First-principles data

Sn₂GeSiO₈ [Pm, monoclinic], (001) plane strained biaxially by +0.5%
functional: PBE
longest Si bond length in the first coordination shell: 1.931 Å
lattice strain perpendicular to the (001) planes: -0.562 %

CuGaSiO₄ [Cc, monoclinic], (001) plane strained biaxially by -0.5%
functional: r²SCAN
longest Si bond length in the first coordination shell: 1.688 Å
lattice strain perpendicular to the (001) planes: 0.329 %

ZrNbRu₂Si₂ [Pm, monoclinic], (010) plane strained biaxially by +2%
functional: r²SCAN
longest Si bond length in the first coordination shell: 2.801 Å
lattice strain perpendicular to the (010) planes: -2.576 %

MoGeSi [Cmmm, orthorhombic], uniaxial [001] strain of +1.2%
functional: PBE
longest Si bond length in the first coordination shell: 2.735 Å
mean transverse strain ε_trans: -0.162 %